Calculated properties

Task: estimate the DFT (r2SCAN) result for orthorhombic TiIr6Al5 in Immm.
Answer: mean Ti Bader volume 8.2 Å³, mean Ir Bader volume 22.5 Å³ and mean Al Bader volume 4.3 Å³

Q: What does DFT (r2SCAN) give for orthorhombic La2Pt4Zn5 in Fmmm?
A: The mean La Bader volume is 22.0 Å³, the mean Pt Bader volume is 23.3 Å³ and the mean Zn Bader volume is 14.5 Å³.

Q: What does r2SCAN+rVV10 give for monoclinic TiH2Se2 in C2/m?
A: The mean Ti Bader volume is 9.5 Å³, the mean H Bader volume is 10.2 Å³ and the mean Se Bader volume is 31.5 Å³.

Q: What does DFT (r2SCAN) give for cubic LaPdAu4 in F-43m?
A: The mean La Bader volume is 20.0 Å³, the mean Pd Bader volume is 21.1 Å³ and the mean Au Bader volume is 19.7 Å³.

Q: What does r2SCAN+rVV10 give for trigonal Au3Bi5Sb in P31m?
A: The mean Au Bader volume is 25.1 Å³, the mean Bi Bader volume is 28.7 Å³ and the mean Sb Bader volume is 28.2 Å³.

Task: estimate the DFT (r2SCAN) result for cubic ScFe4Ru in F-43m.
Answer: mean Sc Bader volume 10.0 Å³, mean Fe Bader volume 13.0 Å³ and mean Ru Bader volume 19.9 Å³

Task: estimate the DFT (r2SCAN) result for La3Mg3Ni2 in C2/m.
Answer: mean La Bader volume 28.6 Å³, mean Mg Bader volume 20.6 Å³ and mean Ni Bader volume 27.2 Å³

Q: What does DFT (r2SCAN) give for monoclinic Ag2ZnSiO4 in Pc?
A: The mean Ag Bader volume is 18.7 Å³, the mean Zn Bader volume is 10.1 Å³, the mean Si Bader volume is 2.8 Å³ and the mean O Bader volume is 13.4 Å³.

Task: estimate the DFT (r2SCAN) result for orthorhombic Sr3Ni3Si7 in Amm2.
Answer: mean Sr Bader volume 16.9 Å³, mean Ni Bader volume 15.7 Å³ and mean Si Bader volume 19.0 Å³

Q: What does r2SCAN+rVV10 give for cubic scandium monotelluride in Fm-3m?
A: The mean Sc Bader volume is 12.6 Å³ and the mean Te Bader volume is 37.7 Å³.

Task: estimate the r2SCAN+rVV10 result for C12H11Br2HgN9O in P-1.
Answer: mean Hg Bader volume 23.6 Å³, mean C Bader volume 9.1 Å³, mean O Bader volume 21.3 Å³, mean N Bader volume 13.0 Å³, mean H Bader volume 5.5 Å³ and mean Br Bader volume 40.0 Å³

Task: estimate the DFT (r2SCAN) result for monoclinic Pd5Au2Zn2 in C2/m.
Answer: mean Pd Bader volume 15.6 Å³, mean Au Bader volume 18.0 Å³ and mean Zn Bader volume 11.0 Å³

Task: estimate the r2SCAN+rVV10 result for triclinic La4Se7S in P1.
Answer: mean La Bader volume 20.8 Å³, mean Se Bader volume 27.8 Å³ and mean S Bader volume 28.8 Å³

Task: estimate the DFT (r2SCAN) result for BiTiS2 in R-3m.
Answer: mean Bi Bader volume 30.5 Å³, mean Ti Bader volume 9.1 Å³ and mean S Bader volume 24.1 Å³

Task: estimate the DFT (r2SCAN) result for hexagonal Sc2Co3Sn in P63/mmc.
Answer: mean Sc Bader volume 11.4 Å³, mean Co Bader volume 16.4 Å³ and mean Sn Bader volume 23.1 Å³

Task: estimate the DFT (r2SCAN) result for orthorhombic TaMnAl in Imma.
Answer: mean Ta Bader volume 17.9 Å³, mean Mn Bader volume 17.4 Å³ and mean Al Bader volume 9.6 Å³

Task: estimate the r2SCAN+rVV10 result for C12H8O4 in C2/c.
Answer: mean C Bader volume 9.5 Å³, mean H Bader volume 5.1 Å³ and mean O Bader volume 15.6 Å³

Task: estimate the DFT (r2SCAN) result for orthorhombic Sr2Pd2Al in Fdd2.
Answer: mean Sr Bader volume 20.6 Å³, mean Pd Bader volume 31.6 Å³ and mean Al Bader volume 18.8 Å³

Task: estimate the r2SCAN+rVV10 result for rhombohedral TlPbBr3 in R3c.
Answer: mean Tl Bader volume 35.5 Å³, mean Pb Bader volume 25.5 Å³ and mean Br Bader volume 41.0 Å³

Task: estimate the r2SCAN+rVV10 result for triclinic C19H14Cl3N2ORh in P-1.
Answer: mean N Bader volume 14.1 Å³, mean H Bader volume 6.1 Å³, mean Rh Bader volume 17.4 Å³, mean C Bader volume 9.9 Å³, mean O Bader volume 18.8 Å³ and mean Cl Bader volume 31.6 Å³

Q: What does r2SCAN+rVV10 give for monoclinic MgSnBr4 in P2/m?
A: The mean Mg Bader volume is 6.1 Å³, the mean Sn Bader volume is 23.4 Å³ and the mean Br Bader volume is 37.6 Å³.

Task: estimate the DFT (r2SCAN) result for monoclinic Ba2CaUO6 in P21/c.
Answer: mean Ba Bader volume 24.0 Å³, mean Ca Bader volume 11.4 Å³, mean U Bader volume 13.8 Å³ and mean O Bader volume 15.1 Å³

Task: estimate the DFT (r2SCAN) result for orthorhombic LaZnAl in Pnma.
Answer: mean La Bader volume 24.4 Å³, mean Zn Bader volume 23.3 Å³ and mean Al Bader volume 21.2 Å³

Task: estimate the DFT (r2SCAN) result for Th6Mn23-type Lu6Fe23.
Answer: mean Lu Bader volume 15.8 Å³ and mean Fe Bader volume 14.3 Å³

Task: estimate the r2SCAN+U result for orthorhombic Ba3Cu2O4Cl2 in Pmma.
Answer: mean Ba Bader volume 23.9 Å³, mean Cu Bader volume 10.3 Å³, mean O Bader volume 13.3 Å³ and mean Cl Bader volume 31.7 Å³

Q: What does r2SCAN+rVV10 give for trigonal Mg2CdSb2 in P3m1?
A: The mean Mg Bader volume is 7.5 Å³, the mean Cd Bader volume is 24.6 Å³ and the mean Sb Bader volume is 45.4 Å³.

Q: What does r2SCAN+rVV10 give for monoclinic K2TcI4Cl2 in C2/m?
A: The mean K Bader volume is 22.9 Å³, the mean Tc Bader volume is 14.7 Å³, the mean I Bader volume is 45.9 Å³ and the mean Cl Bader volume is 31.0 Å³.

Task: estimate the DFT (r2SCAN) result for cubic tin disulfide in Fd-3m.
Answer: mean Sn Bader volume 14.6 Å³ and mean S Bader volume 28.3 Å³

Task: estimate the DFT (r2SCAN) result for monoclinic Ni4PdSe8 in C2/m.
Answer: mean Ni Bader volume 10.5 Å³, mean Pd Bader volume 16.4 Å³ and mean Se Bader volume 23.4 Å³

Q: What does DFT (r2SCAN) give for Hf2Pt9Ga in P4/mmm?
A: The mean Hf Bader volume is 11.2 Å³, the mean Pt Bader volume is 17.2 Å³ and the mean Ga Bader volume is 10.8 Å³.

Q: What does DFT (r2SCAN) give for tetragonal Yb5Fe4Al17Si6 in P4/mmm?
A: The mean Yb Bader volume is 15.5 Å³, the mean Fe Bader volume is 20.4 Å³, the mean Al Bader volume is 13.7 Å³ and the mean Si Bader volume is 19.7 Å³.

Q: What does r2SCAN+rVV10 give for orthorhombic Sn3O2F2 in Pnma?
A: The mean Sn Bader volume is 25.6 Å³, the mean O Bader volume is 13.2 Å³ and the mean F Bader volume is 17.8 Å³.